thermal atomic layer deposition of Mo on Mo(111) using Mo((CH3)3CN)2(N(CH3)2)2 followed by H2O, doses: 10 Pa for 2 s then 100 Pa for 10 s, with 5 s purges; a mean-field microkinetic model on rev-vdW-DF2 (worse than guessing on published processes) (remark: this model missed its lab check; the model has no sink for the precursor's carbon, so any that stays limits growth; saturation is unsure, as dense layers rebuild the surface; self-limited growth, with solid MoO2 favoured); net Mo growth per cycle (400 °C) 1.2 atoms/nm²